Simulation summary

At the PBEsol level, the (11-20) surface of β-SrCN2 (space group R-3m) (3.9 Å film) shows an E_vac − E_VBM of 4.9 eV. According to vdW-DF3-opt2, the (110) surface of NaTl2AlF6 (space group Fm-3m) (11.7 Å film) has an E_vac − E_VBM of 7.0 eV. At the PBEsol level, a neutral vacant Te site (site 2 of 2) in a sheet of SiTe2 (24-atom cell) (remark: doubtful: it relaxed to a cell whose proportions differ from the given one's by over 8%) shows an E_vac − E_VBM of 5.0 eV. At the r²SCAN+D3(BJ) level, a sheet of CuSO4 (space group P21/m) (3 layers) (remark: not the ground state) shows an E_vac − E_VBM of 7.7 eV. At the AM05 level, the (100) Tl2HgGeTe4 surface (space group I-42m) (4.2 Å film) shows an E_vac − E_VBM of 4.9 eV. According to PBEsol, the (11-20) MnNiF6 surface (space group R-3) (9.9 Å film) has an E_vac − E_VBM of 8.0 eV. According to PBEsol, the (100) K2CdCl4 surface (space group C2/m) (17.2 Å film) has an E_vac − E_VBM of 6.0 eV. At the PBEsol+D3(BJ) level, a 2D sheet of Sn3S4Se2 shows an E_vac − E_VBM of 6.2 eV. According to r²SCAN+rVV10, the (010) Mg2ZnO3 surface (space group Cmmm) (6.4 Å film) has an E_vac − E_VBM of 4.5 eV. According to r²SCAN+rVV10, the (100) Ta2AlO6 surface (space group P42/mnm) (9.3 Å film) has an E_vac − E_VBM of 5.0 eV. According to HSE06, the (110) half-Heusler TiIrAs surface (space group F-43m) (10.4 Å film) has an E_vac − E_VBM of 4.4 eV. According to HSE06, the (100) surface of Zn2VO4 (space group C2/m) (5.1 Å film) has an E_vac − E_VBM of 6.3 eV.